Task: estimate the DD-RSH-CAM result for a substitutional Tm impurity at the Au site (Tm_Au) in K2AuP (Cmcm, no. 63) (remark: 4f levels left out).
Answer: transition level ε(+1/+2) measured from the VBM 0.36 eV, transition level ε(+1/+2) measured down from the CBM 1.58 eV, transition level ε(0/+1) measured from the VBM 0.96 eV and transition level ε(0/+1) measured down from the CBM 0.98 eV

Task: estimate the DFT (r2SCAN) result for C on N's site next to Si on Ga's site in wurtzite GaN (P63mc).
Answer: transition level ε(0/+1) measured from the VBM -0.10 eV